Compound, Space group, Case, Functional, Remark, Result, measured
LiCu3, "Pm-3m, cubic", on the lattice of AuCu3, HSE, -, N(E) within ~0.2 eV of E_F 0.293 states/eV per atom, -
MnIr2Al3, "P4/mmm, tetragonal", "-3.6% biaxial strain in the (110) plane, other dimensions held", GGA-PBEsol, -, N(E) within ~0.2 eV of E_F 0.414 states/eV per atom; spin polarization ratio near the Fermi energy -67.97 %; maximum local spin moment 1.350 Bohr magnetons; strain energy 58.49 meV atom⁻¹; average in-plane stress (tensile positive) -22.02 GPa, -
Mg2Sc3AlO8, "R-3m, rhombohedral", -, LAK, doubtful: it includes the strain energy of another functional's geometry, formation enthalpy -3.49 eV per atom, -
ZrCuAl, "Imma, orthorhombic", -, DFT-LDA, -, N(E) within ~0.2 eV of E_F 1.186 states/eV per atom, -
C6H7N3O3, "P2_1/c, monoclinic", "+1.6% biaxial strain in the (001) plane, other dimensions held", N12, doubtful, harmonic mean of the directional hole effective masses 6.337 mₑ, -
HfCrAl6, "P4/mmm, tetragonal", -, MACE-MPA-0 (machine-learned potential), -, Hill-averaged shear modulus G_H 80.43 GPa; Young's modulus (Voigt–Reuss–Hill average) 197.2 GPa; elastic stiffness constant C11 178.7 GPa; elastic stiffness constant C12 101.2 GPa; elastic stiffness constant C13 71.50 GPa; elastic stiffness constant C33 237.2 GPa, -
TaVW2, "Fm-3m, cubic", -, vdW-DF2, -, formation enthalpy -0.04 eV per atom, -
Sb2AlP2As, "I4/mmm, tetragonal", -, DFT-LDA, -, computed E_g 0.00 eV, -
Pt3TeSe5, "R3, rhombohedral", -, rev-vdW-DF2, -, N(E) within ~0.2 eV of E_F 0.305 states/eV per atom, -
TaVPt8, "Cmmm, orthorhombic", -, PET-OMAD-S (machine-learned potential), without LO-TO splitting, highest-frequency Γ mode without LO–TO splitting 262 1/cm, -
CoPt6Sn, "P4/mmm, tetragonal", "+2% biaxial strain in the (001) plane, other dimensions held", r²SCAN, -, N(E) within ~0.2 eV of E_F 0.717 states/eV per atom; spin polarization ratio near the Fermi energy -10.57 %; maximum local spin moment 2.456 Bohr magnetons; strain energy 18.19 meV atom⁻¹; average in-plane stress (tensile positive) 8.878 GPa, -
Mn3FeNi4, "P4/mmm, tetragonal", -, PET-OMat-S (machine-learned potential), -, atomic volume 12.0 Å^3/atom, -
h-tungsten trioxide, "P6/mmm, hexagonal", "+2% biaxial strain in the (11-20) plane, other dimensions held", HSE, -, computed E_g 1.60 eV, "WO3 (hexagonal, P6/mmm): optical gap 3.17 eV (nanostructure, hydrothermal nanosheet film grown with 20% ethanol, UV-Vis Tauc plot)"
YAg, "Cmcm, orthorhombic", -, HSE12s, without LO-TO splitting, highest-frequency Γ mode without LO–TO splitting 142 1/cm, -
Sr3Ag2Zn2As4, "P-3m1, trigonal", -, r²SCAN, -, formation enthalpy -0.85 eV per atom, -
KNa2Au3AsP, "Cm, monoclinic", Cm order, HSE, doubtful: it includes the strain energy of another functional's geometry, energy per atom referenced to the R3m atomic arrangement 0.426 meV atom⁻¹, -
Ti3Ag3Pd2, R-3m, -, SevenNet-l3i5 (machine-learned potential), -, B_0 135 GPa, -
Ti3Cu4, "I4/mmm, tetragonal", -2.4% biaxial strain in the (001) plane, PET-OMat-S (machine-learned potential), -, strain energy 9.765 meV atom⁻¹; average in-plane stress (tensile positive) -4.507 GPa, -
YScZnIn, P42/mmc, -, r2SCAN+SOC, -, computed E_g 0.00 eV, -
IrCo2PtSi4, "Pmmm, orthorhombic", -, DFT-LDA, -, computed E_g 0.00 eV, -
CaCo2Ga2, "I4/mmm, tetragonal", -, r²SCAN, -, atomic volume 16.4 Å^3/atom, -
C14H10N4S4, "C2/m, monoclinic", -1.2% uniaxial strain along [001], HISS, -, computed E_g 0.00 eV, -
Ru9Pt, "P-6m2, hexagonal", at 10 GPa, r²SCAN, -, N(E) within ~0.2 eV of E_F 0.816 states/eV per atom, -
Sr5Ag, P4/mmm, -1% biaxial strain in the (100) plane, r²SCAN, -, atomic volume 45.7 Å^3/atom, -
ScTiGeN, "P-3m1, trigonal", -, SCAN+rVV10, -, atomic volume 13.9 Å^3/atom, -
Mn2ZnC, "R-3m, rhombohedral", -, PET-OMat-S (machine-learned potential), -, formation enthalpy -0.10 eV per atom, -
MnPt2, Pnma, -, DFT-LDA, -, magnetic moment 0.00 μB/atom, -
CuC2N3 (copper(I) dicyanamide), "Cmcm, orthorhombic", -, PBEsol+D3(BJ), doubtful, harmonic mean of the directional hole effective masses 1.075 mₑ, -
Ti2PdS6, "P-1, triclinic", -, SCAN0, -, computed minimum direct band gap 2.199 eV, -
MoRh6Ga, P4/mmm, +1.2% uniaxial strain along [100], GGA-PBEsol, -, atomic volume 13.8 Å^3/atom, -
Tl6WO12, R-3, -, GGA-PBEsol, -, strong-absorption edge at α = 10 × 10⁴ cm⁻¹ 2.055 eV; reflectance at 589 nm 29.68 %; refractive index at a wavelength of 589 nm 3.297; optical extinction coefficient at a wavelength of 589 nm 0.539; refractive index at a wavelength of 193 nm 1.760; optical extinction coefficient at a wavelength of 193 nm 0.808, -
InAlO3, "Pm-3m, cubic", -, SevenNet-0 (machine-learned potential), -, Hill-averaged shear modulus G_H 68.75 GPa; Young's modulus (Voigt–Reuss–Hill average) 183.9 GPa; elastic stiffness constant C11 268.3 GPa; elastic stiffness constant C12 148.1 GPa; elastic stiffness constant C44 75.21 GPa; Poisson's ratio (Hill) 0.337, -